Computed values

r2SCAN run on Ag3Sn (111) (Fm-3m), top layer a half layer of Ag, then Ag and Sn finished: out-of-plane displacement of outer silver atoms (positive away from the slab centre) = -0.49 angstrom
r²SCAN with HSE06 band edges run on Ga4LaNaS8 (Fddd), gallium antisite on the lanthanum site, at (0.12, 0.12, 0.62) on the 8b Wyckoff position (remark: further charges may be stable) finished: number of unpaired electrons per defect of charge +4 = 0.00, number of unpaired electrons per defect of charge +2 = 0.00, number of unpaired electrons per defect of charge 0 = 0.00, number of unpaired electrons per defect of charge -1 = 1, number of unpaired electrons per defect of charge -2 = 0.00
PBE0 run on rhombohedral perovskite AlLaO3, magnesium-vacancy pair (Mg(Al)–V(Al)) (remark: the host may rearrange around Mg_Al–v_Al(+2); the host may rearrange around v_Al(+2); a lower state of v_Al(+2) may be missing) finished: binding energy for (Mg(Al)-V(Al))²⁺ from Mg(Al)⁰ + V(Al)²⁺ (energy released on pairing) = 0.93 eV
r2SCAN run on B2 AlRu (Pm-3m), single copper impurity atom (remark: it replaces Ru; with a chemical potential of -0.44 eV for the replaced atom) finished: solution energy E_sol (elemental solute reference) = -0.23 eV
r2SCAN run on BaGeMg (101) (P4/nmm), top layer Ba, then Mg finished: out-of-plane displacement of outer barium atoms (positive away from the slab centre) = -0.09 angstrom
r²SCAN+rVV10 with HSE06 band edges run on CdHg3S4 (Pmn21), sulfur antisite on the cadmium site, in the growth environment that most promotes this defect (remark: further charges may be stable) finished: formation energy (E_F = E_g/2) = 1.41 eV
r²SCAN+rVV10 run on Ba2GaMg (R3m) finished: calculated VBM–CBM gap = 0.00 eV
r²SCAN+rVV10 run on Ba2GaTe5Y (010) (Cmc21), top layer a half layer of Te, then Te, from the bulk band edges finished: electron affinity (EA) = 4.87 eV
r2SCAN run on Al6CoFe5 (011) (P2/m), top layer a half layer of Co, then Al finished: mean in-plane tensile surface stress = 0.9 N/m
r2SCAN run on CuAu-I ordered As2GaIn, beryllium-vacancy pair (Be(Ga)–V(In)), alloy in an ordered configuration (remark: Be_Ga–v_In can rearrange into a lower defect) finished: metastable (−/2−) level relative to the valence band maximum = 0.20 eV
HSE06 run on GaN3Sr3 (P63/m), manganese incorporated on the gallium sublattice (remark: further charges may be stable) finished: (2+/+) level relative to the valence band maximum = 0.88 eV, (2+/+) level's depth below the conduction band minimum = 0.54 eV
r2SCAN run on MnNdOP (101) (P4/nmm), top layer P, then MnO (remark: 4f moments left out) finished: m_loc of the uppermost Mn sites = 3.81 Bohr magnetons
r2SCAN run on Nb6InSb (Pm-3), (110) surface, ending in InSb over 2 Nb finished: workfunction = 4.42 eV
HSE06 run on beta-B2O3 (100) (Cmc21), top layer O, then B, from the bulk band edges finished: IP = 10.29 eV
r²SCAN+rVV10 with HSE06 band edges run on Ba2BiInSe5 (Cmc21), hydrogen interstitial defect, in the growth environment that most promotes this defect finished: E_form at the VBM (q = +1) = 0.46 eV, E_form at the VBM (q = -1) = 3.25 eV
r2SCAN run on vasilite (Pd16S7), single manganese impurity atom (remark: it replaces Pd) finished: solution energy E_sol at solute saturation = -0.07 eV, solute relaxation volume = 1.4 Å³ per solute atom, μ_solute = 4.2 Bohr magnetons